At the HSE06 hybrid DFT level, a Si substitutional on O in α-Al₂O₃ in R-3c, rhombohedral (q = +4, off-site relaxation to a geometry resembling Si_i + neighboring vacancy) shows a distance from Si to O (the 2 nearest O among the neighbors of Si and of its starting site) of 1.63 Å, a stretching force constant between Si and O (the 2 nearest O among the neighbors of Si and of its starting site) of 26.5 eV/Å², a distance from Si to Al (the 2 nearest Al among the neighbors of Si and of its starting site) of 2.72 Å, a stretching force constant between Si and Al (the 2 nearest Al among the neighbors of Si and of its starting site) of 3.6 eV/Å², a distance from Si to Al (the 3rd to 4th nearest Al among the neighbors of Si and of its starting site) of 2.95 Å and a stretching force constant between Si and Al (the 3rd to 4th nearest Al among the neighbors of Si and of its starting site) of 3.7 eV/Å². At the r²SCAN+rVV10 level, a shorted capacitor of polar (Pca21) HfO2 (001) between Cu(111) electrodes (8 cation planes thick, fcc Cu strained to fit the film, abrupt single-domain model, polarization counted from cubic fluorite) (remark: not checked against measurements) shows a lower principal strain of the electrode to fit the film (positive if tensile) of -5.3 % and a higher principal strain of the electrode to fit the film (positive if tensile) of 0.2 %.